a shorted capacitor of polar (Pca21) HfO2 (001) between RhAl(110) electrodes (8 cation planes thick, CsCl-type RhAl strained to fit the film, abrupt single-domain model, polarization counted from cubic fluorite) was studied in LDA on r²SCAN+rVV10 geometries (remark: not checked against measurements), where its internal electric field along the film normal (positive along the polarization) equals 3.5 MV/cm.

Within PBEsol on r²SCAN+rVV10 geometries, a shorted capacitor of polar (Pca21) HfO2 (111) between Ru(0001) electrodes (6 cation planes thick, hcp Ru strained to fit the film, abrupt single-domain model, polarization counted from cubic fluorite, with 1/2 O removed and 1/2 N added for each outermost cation at its top interface, polarized toward the top interface) (remark: not checked against measurements) is found to have an internal electric field along the film normal (positive along the polarization) of -0.7 MV/cm.

Within PBEsol on r²SCAN+rVV10 geometries, a slab of Pca2_1 HfO2(111) in contact on both sides with the (111) surface of short-circuited gold electrodes (6 cation planes thick, fcc Au strained to fit the film, abrupt single-domain model, polarization counted from cubic fluorite) (remark: not checked against measurements; the electrode is strained by up to 7.7%; an electrode reconstructed) is found to have an internal electric field along the film normal (positive along the polarization) of -3.5 MV/cm.

Within TASK on r²SCAN+rVV10 geometries, (001)-oriented polar orthorhombic Hf0.5Zr0.5O2 (space group Pca2_1) between short-circuited (110)-oriented molybdenum electrodes (8 cation planes thick, ordered alloy, bcc Mo strained to fit the film, abrupt single-domain model, polarization counted from cubic fluorite, with Zr in place of all the outermost cations at its top interface, polarized toward the top interface) (remark: not checked against measurements) is found to have an internal electric field along the film normal (positive along the polarization) of 3.2 MV/cm.

Within LDA on r²SCAN+rVV10 geometries, a shorted capacitor of wurtzite Al0.67Sc0.33N (0001) on Al(111) and under Ru(0001) (8 cation planes thick, ordered alloy with zigzag chains of the rarer cation, fcc Al and hcp Ru strained to fit the film, abrupt single-domain model, polarized away from the top interface) (remark: not checked against measurements) is found to have an internal electric field along the film normal (positive along the polarization) of -1.9 MV/cm.

a t-phase (P42/nmc) HfO2(100) capacitor with shorted top and bottom Rh(110) electrodes (8 cation planes thick, clamped to the polar phase's lattice, pseudocubic indices, fourfold axis in the plane along the polar phase's long axis, fcc Rh strained to fit the film, abrupt single-domain model) was studied in RPBE on r²SCAN+rVV10 geometries (remark: not checked against measurements), where its through-thickness electric field in the film (absolute value) equals 0.9 MV/cm.

a Pca21 Hf0.5Zr0.5O2(001) capacitor with LaO-terminated LaNiO3(001) electrodes under short-circuit boundary conditions (8 cation planes thick, ordered alloy, cubic perovskite LaNiO3 strained to fit the film, abrupt single-domain model, polarization counted from cubic fluorite) was studied in PBEsol in Quantum ESPRESSO on r²SCAN+rVV10 geometries (remark: not checked against measurements; the electrode is strained by up to 6.2%; an electrode reconstructed), where its internal electric field along the film normal (positive along the polarization) equals -2.0 MV/cm.

(001)-oriented polar orthorhombic Hf0.5Zr0.5O2 (space group Pca2_1) between short-circuited (110)-oriented tungsten electrodes (8 cation planes thick, ordered alloy, bcc W strained to fit the film, abrupt single-domain model, polarization counted from cubic fluorite, with Ti in place of the metal of the electrode's first plane at its top interface, polarized away from the top interface) was studied in LDA on r²SCAN+rVV10 geometries (remark: not checked against measurements), where its internal electric field along the film normal (positive along the polarization) equals 4.6 MV/cm.

(001)-oriented polar orthorhombic ZrO2 (space group Pca2_1) between short-circuited (110)-oriented molybdenum electrodes (8 cation planes thick, bcc Mo strained to fit the film, abrupt single-domain model, polarization counted from cubic fluorite, with 1/2 H added for each outermost cation at its top interface, polarized toward the top interface) was studied in RPBE on r²SCAN+rVV10 geometries (remark: not checked against measurements), where its internal electric field along the film normal (positive along the polarization) equals -0.4 MV/cm.

a shorted capacitor of wurtzite Ga0.67Sc0.33N (0001) between Au(111) electrodes (8 cation planes thick, ordered alloy with zigzag chains of the rarer cation, fcc Au strained to fit the film, abrupt single-domain model) was studied in RPBE on r²SCAN+rVV10 geometries (remark: not checked against measurements), where its internal electric field along the film normal (positive along the polarization) equals -2.9 MV/cm.

Within RPBE on r²SCAN+rVV10 geometries, a shorted capacitor of polar (Pca21) ZrO2 (001) between Ti-ended TiN(111) electrodes (8 cation planes thick, rock-salt TiN strained to fit the film, abrupt single-domain model, polarization counted from cubic fluorite, with 1/2 F added for each outermost cation at its top interface, polarized away from the top interface) (remark: not checked against measurements; a band edge is near the Fermi level in r2SCAN+rVV10, so carriers may spill into the film) is found to have an internal electric field along the film normal (positive along the polarization) of -2.5 MV/cm.

Within LDA on r²SCAN+rVV10 geometries, (111)-oriented polar orthorhombic Hf0.5Zr0.5O2 (space group Pca2_1) between short-circuited (0001)-oriented ruthenium electrodes (6 cation planes thick, ordered alloy, hcp Ru strained to fit the film, abrupt single-domain model, polarization counted from cubic fluorite, with Ta in place of the metal of the electrode's first plane at its top interface, polarized toward the top interface) (remark: not checked against measurements; the film became distorted at an interface) is found to have an internal electric field along the film normal (positive along the polarization) of -3.2 MV/cm.

a shorted capacitor of polar (Pca21) HfO2 (001) between W(110) electrodes (8 cation planes thick, bcc W strained to fit the film, abrupt single-domain model, polarization counted from cubic fluorite, with 1/2 O removed and 1/2 N added for each outermost cation at its top interface, polarized away from the top interface) was studied in TASK on r²SCAN+rVV10 geometries (remark: not checked against measurements), where its internal electric field along the film normal (positive along the polarization) equals 3.3 MV/cm.

a shorted FeCAP made of (001)-oriented Pca21 ZrO2 and (0001)-oriented, boron-terminated ZrB2 electrodes (8 cation planes thick, AlB2-type ZrB2 strained to fit the film, abrupt single-domain model, polarization counted from cubic fluorite) was studied in RPBE on r²SCAN+rVV10 geometries (remark: not checked against measurements), where its internal electric field along the film normal (positive along the polarization) equals 2.7 MV/cm.

a shorted capacitor of polar (Pca21) Hf0.5Zr0.5O2 (001) between Ti-ended TiN(111) electrodes (8 cation planes thick, ordered alloy, rock-salt TiN strained to fit the film, abrupt single-domain model, polarization counted from cubic fluorite, with Y in place of all the outermost cations and 1/2 O removed for each outermost cation at its top interface, polarized toward the top interface) was studied in PBEsol on r²SCAN+rVV10 geometries (remark: not checked against measurements), where its internal electric field along the film normal (positive along the polarization) equals -1.3 MV/cm.

Within TASK on r²SCAN+rVV10 geometries, (001)-oriented polar orthorhombic Hf0.5Zr0.5O2 (space group Pca2_1) between short-circuited (110)-oriented gold electrodes (8 cation planes thick, ordered alloy, fcc Au strained to fit the film, abrupt single-domain model, polarization counted from cubic fluorite) (remark: not checked against measurements; the electrode is strained by up to 6.0%; an electrode reconstructed) is found to have an internal electric field along the film normal (positive along the polarization) of 0.4 MV/cm.